According to r2SCAN meta-GGA, Sc<sub>6</sub>PtSb<sub>2</sub> [P-62m, No. 189] has an absorption cross section per particle volume (C<sub>abs</sub>/V) for a small sphere immersed in water, 400 to 700 nm of 17 μm²/μm³ and an absorption cross section per particle volume (C<sub>abs</sub>/V) for a small sphere immersed in water, 700 to 1350 nm of 6.1 μm²/μm³.